DFT results

AuIn2Sn2Sb in R-3m; DFT (PBEsol); volume: 25.0 A^3/atom